gaseous MoOCl2, name: dichlorooxomolybdenum
functional: G0W0@ωB97X-D3(BJ)//ωB97X-D3(BJ)
remark: not checked against measurements
ionization energy of occupied level 13, counted from the highest, degenerate levels grouped: 24.9 eV
ionization energy of occupied level 14, counted from the highest, degenerate levels grouped: 29.2 eV

rhombohedral barium titanate (R3m, no. 160), ruthenium interstitial (Ru(i)), each chemical potential set to the energy per atom of the pure element
functional: HSE06
remark: a lower state may be missing; a hybrid suits this metal reservoir poorly; not checked against measurements
formation energy in the +1 charge state with the Fermi level at the valence band maximum: 2.29 eV
formation energy in the 0 charge state with the Fermi level at the valence band maximum: 5.61 eV

clean (100) surface of TiN, reaction ZrCp(NMe2)3 → Zr(C5H5)(NMe2)2* + NMe2* (dissociative adsorption), 1.16 nm² surface cell
functional: r2SCAN+rVV10
remark: a structure isn't fully relaxed; crowded by its periodic images; its electronic state is in doubt
q_Bader of the reacting Ti atom at the TS: 1.89 e
q_Bader of the reacting Zr atom at the TS: 1.95 e
q_Bader of the reacting N atom at the TS: -1.19 e

β-silicon nitride (P6_3/m, no. 176), carbon-titanium pair (C(Si)–Ti(Si)), charge +1, spin 1/2, about C1 symmetry, nucleus: N with 2 Si at 1.72 Å, with the most spin
functional: DD-PBE0 on HSE06 geometries
isotropic part of the nitrogen-14 hyperfine tensor: 23.8 MHz
nitrogen-14 anisotropic hyperfine parameter (A∥ − a)/2: 37.3 MHz
¹⁴N nuclear quadrupole coupling constant: 5.17 MHz
net unpaired spin inside the atomic Voronoi polyhedron: 0.783 electrons

cubic GaAl3P4 (P-43m, no. 215), lead-on-gallium substitution (Pb(Ga)), ordered phase of the alloy
functional: HSE06
remark: this method missed its lab check on levels
zero-phonon transition energy for hole capture by the q = 0 defect: 1.76 eV
relaxation energy for hole capture in charge state 0: 0.27 eV
⟨ħω⟩ (h⁺ capture, initial q = 0): 39 meV
lower limit on the Huang–Rhys factor for hole capture by a center of charge 0: 6.8
classical activation energy for non-radiative capture of a hole by the defect with charge 0: 2.09 eV
photoluminescence peak energy for radiative recombination of a valence-band hole with the defect in charge state 0: 1.49 eV

clean silicon (001) 2×1 surface under an equibiaxial in-plane strain of −3.0%, reaction In (second layer) + Si (top layer) → In (top layer) + Si (second layer) (direct exchange between the top two layers; the two bonded atoms swap places directly, with no adatom or vacancy to help), 2.22 nm² surface cell
functional: rev-vdW-DF2//r2SCAN+rVV10
remark: not checked against measurements; the surface rearranged as it relaxed
reaction energy (ΔE_rxn): -0.87 eV

Re interstitial in a-TaN, largest-void insertion with ionic relaxation, mean of the per-site values
functional: r2SCAN
remark: this method missed its lab check; a learned potential made the glass; the glass settled further at some sites; an estimate, as the glass settled further at some sites; single hops understate the barrier to diffusion
E_sol(TS) of the lowest-barrier hop, ref. bulk Re: 3.52 eV

Al(CH3)3* → Al(CH3)2* + CH3* on Al-terminated Al3Ta(110) with 3.6 N(CH3)2 nm⁻² preadsorbed, surface cell area 1.4 nm²
functional: harmonic transition-state theory on rev-vdW-DF2
remark: this method missed its lab check on clean surfaces' barriers; it may split as it lands; the saddle has no imaginary mode on a rigid slab; the layer rearranges into a higher form than its reference, and a lower one may exist; the barrier may be too low, as DFT didn't follow the whole path; the saddle is mainly another motion than the bond's breaking
log10 of the rate constant of the forward reaction in s⁻¹ at 200 °C: 0.9
log10 of the rate constant of the forward reaction in s⁻¹ at 300 °C: 2.4
log10 of the rate constant of the forward reaction in s⁻¹ at 400 °C: 3.5